Computed values

crystal; symmetry; functional; result
SrCe3S6; P2_1/m; DFT-HSE06; computed direct band gap 0.12 eV
K3LiIrO4; C2/c; DFT-r2SCAN; "computed direct band gap 1.22 eV; computed band gap including spin-orbit coupling 1.08 eV"